Simulation summary

With PET-MAD corrected by r²SCAN, by classical dynamics, we obtain for Cu7Se4 (space group Pnma) (element: Cu, temperature: 600, vacancies: 0) a log₁₀ D*_Cu (600 K, perfect crystal, value or upper limit) of -5.04 log₁₀ of cm²/s and an activation energy for Cu diffusion in the perfect crystal from MD with a DFT-corrected potential of 0.21 eV.

With r²SCAN, we obtain for the (112) surface of Pt₂CuAl (space group P4/mmm) a surface formation energy of 1.94 J m⁻².

Calculations on the (210) surface of WB (tungsten monoboride) (space group Pnma) with r²SCAN yield a surface formation energy of 2.24 J m⁻².

With HSE, we obtain for V2W3O14 (space group R-3m) a calculated band-gap energy of 3.37 eV.

With r²SCAN, we obtain for Sr₂Sc₃Ge₄ (space group Pnma) (remark: the magnetic order is undecided) a magnetization M of 0.00 μ_B/atom.

With optB86b-vdW, we obtain for SrPbSeIF (space group P4/nmm) a volumetric mass density of 6.01 g cm⁻³ and an energy above the convex hull of competing phases of 42 meV per atom.

With r²SCAN, we obtain for ErAuO₂ (space group R-3m) an incompressibility of 134 GPa.

With r²SCAN+rVV10, we obtain for RbZr2OTeSe (space group P4/mmm) a specific surface energy of the easiest face in its most favourable termination of 0.35 J m⁻² and a work function ϕ of the energetically favoured termination of the easiest-to-form crystal face of 1.31 eV.

With r²SCAN, we obtain for the (110) surface of purple plague (AuAl2) (space group Fm-3m) a surface formation energy of 1.34 J m⁻².

Calculations on YNiP₂ (space group I-4m2) with r²SCAN yield an E_form of -1.15 eV atom⁻¹.

With r²SCAN+rVV10, we obtain for the (210) surface of CaZn₄Se₅ (space group P2₁3) a surface formation energy of 0.60 J m⁻².

Calculations on Na₂Tb₃Mg₂Zr₂B₈ (space group P-3m1) with r²SCAN yield a volumetric mass density of 5.14 g cm⁻³, an energy above the convex hull of competing phases of 42 meV per atom and a DOS at the Fermi level of 0.30 per eV per atom.